First-principles data

[ωB97M-V/C-PCM//B3LYP-D4] aqueous cleavage of the Si-H bond of Si(BH3⁻)(SiH3)(OH)-H (a cluster model of silicon with boron) by OH⁻, 3 additional explicit water molecules, 1 M etchant, associative mechanism (remark: this method missed its lab check; continuum solvation is poor at so high a charge): G(reactant complex) − G(separated reactants) at 25 °C = 21.7 kJ/mol, G(TS1) − G(separated reactants) for Si–O formation at 25 °C = 71.5 kJ/mol, Gibbs free energy of the first intermediate (adduct) relative to the separated reactants at 25 °C = 66.9 kJ/mol, ΔG of TS2 vs. separated reactants (Si–H cleavage, 25 °C) = 74.6 kJ/mol, relative free energy of the bond-cleaved second intermediate bearing a new group on its center (25 °C, sum of isolated reactants set to zero) = 28.1 kJ/mol, ΔG(TS3, H transfer) vs. separated reactants at 25 °C = 31.6 kJ/mol